Calculated properties

As1 Cu1 Mg1 (11-20) surface (P3m1, trigonal), 8.2 Å thick | HSE03 | calculated band gap 0.58 eV